Computed values

a free-standing (100) film of 16 cation layers cut from tetragonal (P42/nmc) HfO2, indexed on a 3.6 × 3.6 × 5.2 Å cell, bare by r2SCAN+rVV10 (remark: not checked against measurements) => cation sublattice layer spacing L7–L8 (L1 at the surface, both faces averaged) 1.682 Å, cation sublattice layer spacing L8–L9 (L1 at the surface, both faces averaged) 1.878 Å